Calculated properties

Si2CGe (Pmn21), (100) surface, 8.6 Å film by RPBE → E_vac − E_CBM 4.26 eV
orthorhombic FePtNi2 (No. 47), (110)-oriented surface, d_slab = 6.2 Å by DFT (LDA) → mean nearest-neighbour distance 2.455 angstrom, film thickness measured between the outermost atomic centers 4.227 angstrom, minimum distance between any two atoms 2.410 angstrom
hexagonal BaVSe3 by r2SCAN+rVV10 → DOS near EF (about ±0.4 eV) 0.547 states/eV per atom, spin polarization around the Fermi energy 72.62 %, maximum local spin moment 1.548 μB
BiSbTe3 (R3m), sheet, 3 layers by PET-OMat-S+D3(BJ) (machine-learned potential) → energy of cleavage 0.40 J/m2
ScCo3B2 (P6/mmm), C substituting for B, 8.33% C by AM05 → DOS near EF (about ±0.4 eV) 0.558 states/eV per atom
B20 NiSi, (001)-oriented surface, d_slab = 8.9 Å by DFT-r2SCAN → work function 4.81 eV [lab value: NiSi (Pnma): work function = 4.84 eV (approximate value)]
trigonal Hf2SeTe3 (No. 156), Bi substitutional on Te (Bi_Te) (site 3 of 3), on 1 of 12 sublattice sites by DFT-r2SCAN → DOS near EF (about ±0.4 eV) 0.356 states/eV per atom
triclinic SnGe2S2O4 (No. 1) by DFT-r2SCAN → hole effective mass (harmonic mean over directions) 2.392 m₀
η-Hf3N2 (R-3m), neutral N interstitial, 35-atom cell by DFT-PBEsol → DOS near EF (about ±0.4 eV) 0.326 states/eV per atom
rhombohedral ScAlO3 (No. 161), (11-20)-oriented surface, d_slab = 5.1 Å by RPBE → E_vac − E_CBM 2.54 eV
tetragonal Pd16SbPI2 (No. 82) by DFT-PBE → mass density 10.20 g/cm^3, mean nearest-neighbour distance 2.506 angstrom, a 7.644 angstrom, lattice parameter c 11.75 angstrom, mean separation ⟨d⟩ between phosphorus and its 8 closest neighbors 2.397 angstrom, mean separation ⟨d⟩ between antimony and its 8 closest neighbors 2.585 angstrom
tetragonal Fe5Co4Ni (No. 123), (110)-oriented surface, d_slab = 5.9 Å by WC (remark: doubtful: it includes the strain energy of another functional's geometry) → surface energy 2.81 J/m2